[HSE06 ΔSCF on r²SCAN geometries] monoclinic HfO2 (P21/c), Ba on Hf's site next to interstitial Cu, charge -1, atom: Ba with 7 O at 2.36 to 2.62 Å and 1 Cu at 3.00 Å, part of the defect (remark: such values missed their lab check, which had only other elements): Ba 3d core-level shift with respect to Ba_Hf in the -2 charge state = 0.31 eV